First-principles data

Calculations on a C atom (in a molecule with no bond to the surface; bonded to N and 3 C; one of 2 alike) of intact adsorbed W(NtBu)2(NMe2)2 on α-cristobalite SiO$_2$(101) surface with 2.4 OSi(CH3)3 and 2.4 OH groups per nm² (adsorbed at an areal density of 0.61/nm²) with PBEsol ΔSCF on r²SCAN+rVV10 geometries (remark: its lab check passed, but had no case like this; one of several forms of this termination) yield a core-level C 1s binding energy (from the vacuum level of the adsorbate-free surface, calibrated to one measured line) of 290.49 eV.